YZr2Ag [P4mm] by r²SCAN -> shear modulus 37.9 GPa, Young's modulus 98.2 GPa, Poisson ratio 0.29, density 6.65 g/cm³, hydrostatic bulk modulus 79.4 GPa, universal anisotropy index 0.71
La6Pd13Cd4 [Im-3m] by r²SCAN -> volume 21.1 Å³ per atom
ZrAu4 [Pnma] by r²SCAN -> mean Bader basin volume (Zr) 12.8 Å³, mean Bader basin volume (Au) 19.4 Å³
orthorhombic InGa2Cl7 [#33] by r²SCAN+rVV10 -> distance to the next valence band 0.08 eV
Ca3CuZn2 [Pnma] by r²SCAN -> electrons per atom (filled shells, Cu 3d) 9.9, band centre from the Fermi level (filled shells, Cu 3d) -3.16 eV, electrons per atom (filled shells, Zn 3d) 10, band centre from the Fermi level (filled shells, Zn 3d) -7.35 eV
orthorhombic HfPd2Ga2 [#59] by r²SCAN -> mean interband ε2 from 800 to 2500 nm 41
La6In5Sb [Immm] by r²SCAN -> states at the Fermi level 0.71 per eV per atom
Zr12ZnIn3 [P4/mmm] by r²SCAN -> field gradient Vzz (Zn) -0.28 ×10²¹ V/m², field gradient's asymmetry (Zn) 0.00, quadrupole coupling size (Zn) 0.812 MHz, highest NQR line (Zn) 0.244 MHz